First-principles data

1. Gd2Ta2O5N2 (I4122): r²SCAN B_0 188 GPa
2. monoclinic BP3O6N2 (C2): an optimally tuned hybrid (PBE-based) calculated band gap indirectness (E_dir − E_g) from the optimally tuned hybrid 0.54 eV, tuned short-range Hartree–Fock exchange fraction 33.3 %, WF spread Ω for the orbital used to tune the hybrid 1.52 Å²
3. ZrTi3 (Pmmn), (010) surface: r²SCAN vacuum work function 4.16 eV
4. MgZr2N3 (Immm): r²SCAN mean atomic volume 11.6 Å³ per atom